Computed values

Formula, Case, Functional, Remark, Result
the gas-phase reaction Se(OEt)2 → SeH(OEt) + MeCHO, -, r2SCAN-D4//PBE0-D3(BJ), not checked against measurements, activation enthalpy at 298 K (one step) 153.5 kJ/mol
vapor-phase conversion of SiH3CH3 and OH into SiH3CH2 and H2O by an abstraction mechanism, -, CCSD(T)//ωB97X-D3(BJ), the same calculation in ωB97M-V missed its lab check on activation energies, "activation enthalpy at 298 K (from separated reactants, doublet path) 10.4 kJ/mol"
gas-phase reaction As(OtBu)3 + NH3 → As(NH2)(OtBu)2 + tBuOH, -, PBE0-D3(BJ), not checked against measurements; the barrier from the reactants' complex may be much higher, "activation enthalpy at 298 K (one step, from separated reactants) 139.9 kJ/mol; activation entropy at 298 K and 1 bar (one step, from separated reactants) -163 J/(mol K)"
the gas-phase reaction Ta(NEt2)5 + H2S → Ta(NEt2)4(SH) + HNEt2, -, ωB97M-V//PBE0-D3(BJ), not checked against measurements; the barrier from the reactants' complex may be much higher, "activation enthalpy at 298 K (one step, from separated reactants) 36.4 kJ/mol; Gibbs energy of activation at 298 K and 1 bar (one step, from separated reactants) 89 kJ/mol; Gibbs energy of activation at 500 K and 1 bar (one step, from separated reactants) 125 kJ/mol; Gibbs energy of activation at 700 K and 1 bar (one step, from separated reactants) 160 kJ/mol"
gas-phase reaction SiH3(NHMe) → SiH4 + HN=CH2, -, PBE0-D3(BJ), not checked against measurements, activation enthalpy at 298 K (one step) 326.8 kJ/mol; activation entropy at 298 K and 1 bar (one step) -17 J/(mol K)
gas-phase reaction SbEt3 + NH3 → SbEt2(NH2) + C2H6, -, CCSD(T)//PBE0-D3(BJ), not checked against measurements; the barrier from the reactants' complex may be much higher, "activation enthalpy at 298 K (one step, from separated reactants) 206.5 kJ/mol"
gas-phase reaction SnMe3(NEt2) → SnMe3(NHEt) + C2H4, -, ωB97M(2)//PBE0-D3(BJ), not checked against measurements, activation enthalpy at 298 K (one step) 251.9 kJ/mol
gas-phase reaction SiH(CH3)3 → Si(CH3)2 + CH4, -, r2SCAN+rVV10//PBE0-D3(BJ), the same calculation in ωB97M-V missed its lab check on main-group barriers, activation enthalpy at 298 K (one step) 298.9 kJ/mol
gas-phase reaction IrF5 + NH3 → IrF4(NH2) + HF, -, r2SCAN-D4//PBE0-D3(BJ), not checked against measurements; the saddle lies below the separated products; the reactants first form a complex; the products need a change of spin; the barrier from the reactants' complex may be much higher, "activation enthalpy at 298 K (one step, from separated reactants) -117.9 kJ/mol"
gas-phase reaction SiH3N(C(CH3)(NCH3))(CH3) → HMe-amd + SiH2, "HMe-amd: N,N'-dimethylacetamidine", ωB97M-V//PBE0-D3(BJ), this method missed its lab check on main-group barriers; the saddle lies below the separated products, activation enthalpy at 298 K (one step) 147.1 kJ/mol
gas-phase reaction SeI2 + NH3 → SeI(NH2) + HI, -, ωB97M-V//PBE0-D3(BJ), not checked against measurements; the barrier from the reactants' complex may be much higher, "activation enthalpy at 298 K (one step, from separated reactants) 67.6 kJ/mol; Gibbs energy of activation at 298 K and 1 bar (one step, from separated reactants) 112 kJ/mol; Gibbs energy of activation at 500 K and 1 bar (one step, from separated reactants) 144 kJ/mol; Gibbs energy of activation at 700 K and 1 bar (one step, from separated reactants) 175 kJ/mol"
gas-phase reaction SnH3(nPr) → SnH2 + C3H8, -, ωB97M(2)//PBE0-D3(BJ), not checked against measurements, activation enthalpy at 298 K (one step) 230.7 kJ/mol
gas-phase reaction RuCp2 + Si(OH)(NH2)3 → Ru(OSi(NH2)3)Cp + CpH, second reactant: a molecular model of a silanol on nitride; surface modeled: silicon nitride, r2SCAN-D4//ωB97X-D3(BJ), "not checked against measurements; the saddle lies below the separated products; another of the model's groups binds in the highest saddle, which may lie too low; part of the path wasn't followed, so the barrier may be higher", "activation enthalpy at 298 K (from separated reactants, singlet path) 144.9 kJ/mol"
gas-phase reaction SnMe(NMe2)3 + HF → SnF(NMe2)3 + CH4, -, r2SCAN-D4//PBE0-D3(BJ), not checked against measurements; the barrier from the reactants' complex may be much higher, "activation enthalpy at 298 K (one step, from separated reactants) 61.6 kJ/mol"
gas-phase oxidative addition Ir(EtCp) + H2O → IrH(EtCp)(OH), -, PW6B95-D3(BJ)//ωB97X-D3(BJ), the same calculation in ωB97M-V missed its lab check on activation energies; strong spin-orbit coupling is left out, "activation enthalpy at 298 K (from separated reactants, triplet path) -32.5 kJ/mol"
gas-phase reaction Ga(tBu)3 + H2O → Ga(tBu)2(OH) + isobutane, -, r2SCAN-D4//PBE0-D3(BJ), not checked against measurements; the barrier from the reactants' complex may be much higher, "activation enthalpy at 298 K (one step, from separated reactants) 20.0 kJ/mol"
gas-phase conversion of SiF4 to SiF3I via protonolysis by HI with release of HF, -, CCSD(T)//ωB97X-D3(BJ), "the same calculation in ωB97M-V missed its lab check on activation energies; its basis overbinds saddles with such heavy atoms, so the barrier is probably too low", "activation enthalpy at 298 K (from separated reactants, singlet path) 191.3 kJ/mol"
gas-phase reaction Ge(iPr)4 → GeH(iPr)3 + propene, -, ωB97M-V//PBE0-D3(BJ), not checked against measurements, activation enthalpy at 298 K (one step) 380.4 kJ/mol; Gibbs energy of activation at 298 K and 1 bar (one step) 376 kJ/mol; Gibbs energy of activation at 500 K and 1 bar (one step) 372 kJ/mol; Gibbs energy of activation at 700 K and 1 bar (one step) 368 kJ/mol
gas-phase oxidative addition WCp2 + H2O → WHCp2(OH), -, r2SCAN-D4//ωB97X-D3(BJ), the same calculation in ωB97M-V missed its lab check on activation energies; strong spin-orbit coupling is left out, "activation enthalpy at 298 K (from separated reactants, triplet path) 96.1 kJ/mol"
gas-phase reaction Zn(OiPr)2 + NH3 → Zn(NH2)(OiPr) + iPrOH, -, r2SCAN-D4//PBE0-D3(BJ), not checked against measurements; the saddle lies below the separated products; the reactants first form a complex; the barrier from the reactants' complex may be much higher, "activation enthalpy at 298 K (one step, from separated reactants) -8.7 kJ/mol"
gas-phase reaction TiCp(OMe)3 + HF → TiF(OMe)3 + CpH, -, r2SCAN-D4//PBE0-D3(BJ), not checked against measurements; the barrier from the reactants' complex may be much higher, "activation enthalpy at 298 K (one step, from separated reactants) 23.5 kJ/mol"
gas-phase abstraction Ir(EtCp)(chd) + H → Ir(cyclo[CH2CHCHCHCHCH])(EtCp) + H2, "chd: 1,3-cyclohexadiene", PBE0-D3(BJ)//ωB97X-D3(BJ), the same calculation in ωB97M-V missed its lab check on activation energies, "activation enthalpy at 298 K (from separated reactants, doublet path) 1.8 kJ/mol"
gas-phase reaction SnH3(NEt2) → SnH2 + HNEt2, -, r2SCAN-D4//PBE0-D3(BJ), not checked against measurements, activation enthalpy at 298 K (one step) 160.6 kJ/mol
gas-phase reaction SiH2Br2 → SiBr2 + H2, -, PBE0-D3(BJ), the same calculation in ωB97M-V missed its lab check, activation enthalpy at 298 K (one step) 276.9 kJ/mol; activation entropy at 298 K and 1 bar (one step) 7 J/(mol K)
gas-phase reaction PH2(SH) → PH + H2S, -, ωB97M-V//PBE0-D3(BJ), not checked against measurements; the products need a change of spin, activation enthalpy at 298 K (one step) 243.2 kJ/mol; Gibbs energy of activation at 298 K and 1 bar (one step) 241 kJ/mol; Gibbs energy of activation at 500 K and 1 bar (one step) 240 kJ/mol; Gibbs energy of activation at 700 K and 1 bar (one step) 240 kJ/mol
gas-phase reaction Zn(OEt)2 → ZnH(OEt) + MeCHO, -, CCSD(T)//PBE0-D3(BJ), not checked against measurements, activation enthalpy at 298 K (one step) 142.3 kJ/mol
gas-phase reaction AlH2(acac) → AlH(CH3C(O)CHC(CH2)O) + H2, acac: acetylacetonate, r2SCAN-D4//PBE0-D3(BJ), the same calculation in ωB97M-V missed its lab check on main-group barriers, activation enthalpy at 298 K (one step) 179.5 kJ/mol
the gas-phase reaction S(NEtMe)2 → S(NHMe)(NEtMe) + C2H4, -, ωB97M-V//PBE0-D3(BJ), not checked against measurements, activation enthalpy at 298 K (one step) 284.5 kJ/mol; Gibbs energy of activation at 298 K and 1 bar (one step) 286 kJ/mol; Gibbs energy of activation at 500 K and 1 bar (one step) 287 kJ/mol; Gibbs energy of activation at 700 K and 1 bar (one step) 287 kJ/mol
gas-phase reaction Bi(OEt)3 + NH3 → Bi(NH2)(OEt)2 + EtOH, -, ωB97M(2)//PBE0-D3(BJ), not checked against measurements; the saddle lies below the separated products; the barrier from the reactants' complex may be much higher, "activation enthalpy at 298 K (one step, from separated reactants) 37.9 kJ/mol"
gas-phase reaction Y(iBu)3 → YH(iBu)2 + Me2C=CH2, -, PBE0-D3(BJ), not checked against measurements; the saddle lies below the separated products, activation enthalpy at 298 K (one step) 59.0 kJ/mol; activation entropy at 298 K and 1 bar (one step) 1 J/(mol K)
gas-phase reaction In(OEt)3 + H2O → In(OH)(OEt)2 + EtOH, -, r2SCAN-D4//PBE0-D3(BJ), not checked against measurements; the saddle lies below the separated products; the reactants first form a complex; the barrier from the reactants' complex may be much higher, "activation enthalpy at 298 K (one step, from separated reactants) -62.8 kJ/mol"
gas-phase conversion of ZrCl4 to Zr(OOH)Cl3 via protonolysis by H2O2 with release of HCl, -, ωB97M-V//ωB97X-D3(BJ), this method missed its lab check on activation energies; the saddle lies below the separated products, "activation enthalpy at 298 K (from separated reactants, singlet path) -4.6 kJ/mol"